1. H-covered Si(001)-2×1, neutral N atom on Si's site, 2.36 nm² cell: r2SCAN+rVV10 Hirshfeld charge of the N atom (in the ninth atomic layer) -0.32 e, Hirshfeld charge of the N atom (in the top atomic layer, without that site's H) -0.33 e